Calculated properties

melt-quenched amorphous tin gallium zinc oxide (Sn₀.₆₃Ga₀.₂₂Zn₀.₁₅O₁.₇₄); r2SCAN with HSE06's shift (remark: a learned potential made the glass); theoretical Tauc gap: 2.337 eV; n (λ = 633 nm): 2.054
melt-quenched amorphous Si₂₈.₄B₄.₄Al₃.₆O₅₃.₅N₁₀.₂; r2SCAN with HSE06's shift (remark: a learned potential made the glass); theoretical Tauc gap: 6.213 eV; n (λ = 633 nm): 1.546